Compound & Space group & Case & Method & Remark & Result \\
\hline
InGaZnO$_4$ & #10 & substitutional vanadium impurity at the Ga site, Ga and Zn ordered in rows, charge +2, atom: O with 1 V at 1.71 Å and 2 Zn at 2.08 Å, 1.7 Å from the defect & PBEsol ΔSCF on r2SCAN geometries & such values missed their lab check & O 1s binding energy shift with respect to the corresponding site in the pristine bulk 1.24 eV; O 1s BE shift referenced to the mean over O sites in the pristine host 1.34 eV \\
α-quartz SiO$_2$ & - & substitutional P impurity at the O site (P$_{\mathrm{O}}$), charge -1, atom: O with 2 Si at 1.59 to 1.64 Å, 3.0 Å from the defect & r2SCAN ΔSCF & such values missed their lab check & O 1s BE shift vs. pristine crystal -1.48 eV; initial-state O 1s binding-energy shift with respect to the pristine crystal -1.28 eV; final-state relaxation contribution to the O 1s BE shift from the perfect-lattice value -0.20 eV \\